- Pt2Se3Te, nanosheet: DFT-PBE (remark: doubtful) ionization energy 4.48 eV
- Cu2NCl in C2, (100) surface, 4.7 Å film: DFT-PBEsol (remark: doubtful: the gap is so narrow that the bands may be crossed or inverted) calculated band gap 0.06 eV
- Cu2GeTe3 in Imm2, (100) surface, 8.5 Å film: DFT-PBEsol (remark: doubtful) density of states within about 0.2 eV of the Fermi level 0.283 states/eV per atom
- In3Al3Sb2PAs3 in P31m: DFT-PBE electron effective mass 0.04 electron masses
- 2H-TaS2, nanosheet, 2 ML: DFT (LDA) cleavage energy 0.32 J/m²
- NbWS2Se2 in Pm: rev-vdW-DF2 volume 20.2 Å³ per atom
- 2H-BaCoO3 in P63/mmc, neutral Co vacancy, 30-site supercell, all Δμ = 0 relative to the elemental phases: DFT (r2SCAN) formation energy 5.50 eV
- TiSnO4 in I-4m2: vdW-DF-cx calculated widest gap near the Fermi level 2.300 eV, calculated gap between filled and empty levels 2.300 eV
- (001)-oriented FeSi-type CoSi surface, thickness t = 13.3 Å: rVV10 calculated band gap 0.00 eV
- HfSnTe3S in Pm: PBE+D3(BJ) volume 29.2 Å³ per atom
- diamond-cubic Ge in Fd-3m, (001) surface, 10.0 Å film, hydrogen-capped: DFT (LDA) calculated band gap 1.32 eV
- Fe5PtNi4 in Pmmm, Co substituting for Ni (next to 8 Fe, 3 Ni and 1 Pt), 12.5% Co: DFT-PBE density of states within about 0.4 eV of the Fermi level 0.816 states/eV per atom, spin polarisation near the Fermi level -44.93 %, net spin moment of the cell 33.62 μB, largest spin moment on one atom 2.760 μB